First-principles data

- host Al-O bond close to the interface of an amorphous Al2O3 film on amorphous In3GaZn2O8, 2.8 Å into the amorphous Al2O3 from interface 2, total charge 0, reaction: among the atoms of Al-O + HF, a step that breaks O-Al, Al-O, Al-O and O-H and forms Al-O, Al-O and O-H: r2SCAN+rVV10 (remark: one path at one site in one model; a more direct path may be much lower; an end point may not be fully relaxed; more than one step, with one saddle converged; not checked against measurements) forward barrier 0.55 eV, reverse barrier 0.93 eV
- near-interface Si dangling bond with three O neighbours in SiO2 on the polar 4H-SiC surfaces, 4.6 Å into the amorphous SiO2 from interface 1, the Si face, (0001), of 4H-SiC against SiO2, total charge 0, reaction: Si• + H2 → Si-H + H: HISS (remark: one path at one site in one model; the same calculation in HSE06 missed its lab check) forward barrier 0.48 eV, reverse barrier 0.26 eV, reaction energy (final less initial state) 0.22 eV
- O vacancy near the interface of SiO2 on Si-strained Si0.75Ge0.25(001), 5.7 Å into the amorphous SiO2 from interface 1, total charge 0, reaction: Si-Si + H2O → Si-OH + H-Si: hybrid DFT (HSE06) (remark: one path at one site in one model; not checked against measurements) forward barrier 1.35 eV, reverse barrier 3.11 eV, reaction energy (final less initial state) -1.77 eV
- an N dangling bond (backed by two Si) near the interface of Si3N4 on the polar faces of Al0.25Ga0.75N, 3.3 Å into the amorphous Si3N4 from interface 1, the metal face, (0001), of Al0.25Ga0.75N against Si3N4, total charge 0, reaction: N• + H2 → N-H + H: LC-ωPBE (remark: one path at one site in one model; not checked against measurements) forward barrier 0.33 eV, reverse barrier 1.03 eV, reaction energy (final less initial state) -0.70 eV